Calculated properties

BiSbBr2 (C2/m), element: Bi
functional: r2SCAN+D4 with spin-orbit coupling
V_zz(Bi): -129.11 10²¹ V/m²
field-gradient asymmetry (V_xx − V_yy)/V_zz at the Bi nucleus: 0.00
²⁰⁹Bi quadrupole coupling constant: 1317.4 MHz
highest Bi-209 NQR transition frequency: 219.6 MHz